First-principles data

Crystal	Space group	Method	Effective mass of electrons [m_0]
triclinic C4H6AgN3O3S	No. 2	r2SCAN+rVV10	1.90